Calculated properties

HfSnSe4 [No. 5]
functional: GGA-PBE
remark: doubtful
harmonic average of the effective mass of holes over crystal directions: 0.640 m0

BiGaO3 [No. 155]
functional: GGA-PBEsol
harmonic average of the effective mass of holes over crystal directions: 1.141 m0
maximum zone-centre phonon frequency ω_max of the modelled cell: 565.2 cm-1

Be2Zn6S6TeSe [No. 6]
functional: GGA-PBEsol
harmonic average of the effective mass of holes over crystal directions: 0.332 m0
ΔE_mix vs. R3m BeZn3S3Se and R3m BeZn3S3Te: 2.403 meV atom⁻¹

Mo3S4SeTe [Cm], sheet, 1 layer
functional: PBE+D3(BJ)
remark: doubtful
harmonic average of the effective mass of holes over crystal directions: 0.678 m0

Tl3Al3Se5Te [Cm]
functional: revPBE+D3(BJ)
harmonic average of the effective mass of holes over crystal directions: 0.259 m0

SnGe2O6 [No. 5]
functional: DFT-LDA
remark: doubtful
harmonic average of the effective mass of holes over crystal directions: 5.221 m0

MoSSe [No. 8], 2D form, thickness 1 layer
functional: rev-vdW-DF2
harmonic average of the effective mass of holes over crystal directions: 0.644 m0

SbI3F8 [P-1]
functional: r²SCAN+D3(BJ)-ATM
harmonic average of the effective mass of holes over crystal directions: 3.341 m0

YSc2InAlN5 [No. 44]
functional: GGA-PBEsol
harmonic average of the effective mass of holes over crystal directions: 0.435 m0

Al4GeO8 [No. 12]
functional: r²SCAN
harmonic average of the effective mass of holes over crystal directions: 4.481 m0

In3AsP2 [No. 9]
functional: r²SCAN
harmonic average of the effective mass of holes over crystal directions: 0.122 m0

In2Al3GaSb2As4 [No. 5]
functional: GGA-PBEsol
harmonic average of the effective mass of holes over crystal directions: 0.080 m0
ΔE_mix vs. Imm2 InAl2SbAs2 and Imm2 InGa2SbAs2: 7.292 meV atom⁻¹

BaSr2Ti3O9 [No. 164]
functional: GGA-PBEsol
harmonic average of the effective mass of holes over crystal directions: 1.083 m0

2H-WTe2, 2D form, 4 layers thick
functional: DFT-LDA
remark: doubtful
harmonic average of the effective mass of holes over crystal directions: 1.018 m0

Sn2SSe [No. 11], 2D form, 2 layers thick
functional: GLLB-SC
harmonic average of the effective mass of holes over crystal directions: 0.325 m0

Ge4SSeTe2 [No. 6], 2D form, 2 layers thick
functional: rev-vdW-DF2
harmonic average of the effective mass of holes over crystal directions: 0.257 m0

NaLi2C3 [Imm2]
functional: optB88-vdW
harmonic average of the effective mass of holes over crystal directions: 2.717 m0

ScIn2AlO6 [No. 146]
functional: WC
remark: doubtful
harmonic average of the effective mass of holes over crystal directions: 2.439 m0

Mg4SnSi3N8 [No. 160]
functional: GGA-PBE
remark: doubtful
harmonic average of the effective mass of holes over crystal directions: 1.572 m0

Ga2AlInO6 [Cm]
functional: GGA-PBE
remark: doubtful
harmonic average of the effective mass of holes over crystal directions: 4.309 m0

HfSnSiGeO8 [No. 35]
functional: r²SCAN
harmonic average of the effective mass of holes over crystal directions: 1.586 m0
Voigt–Reuss–Hill shear modulus: 129.7 GPa
aggregate Young's modulus Y (VRH): 331.2 GPa
maximum zone-centre phonon frequency ω_max of the modelled cell: 847.4 cm-1
ΔE_mix vs. Cmmm Sn2SiGeO8 and Cmmm Hf2SiGeO8: 10.22 meV atom⁻¹
Poisson's ratio from the Hill-averaged bulk and shear moduli: 0.277

TiPt2Te2Se4, 2D form
functional: revPBE
harmonic average of the effective mass of holes over crystal directions: 0.503 m0

Bi3SbSe3Te3, sheet
functional: revPBE
harmonic average of the effective mass of holes over crystal directions: 0.486 m0

Mo2WO9 [Cmmm]
functional: r²SCAN
remark: doubtful: the gap is so narrow that the bands may be inverted
harmonic average of the effective mass of holes over crystal directions: 1.835 m0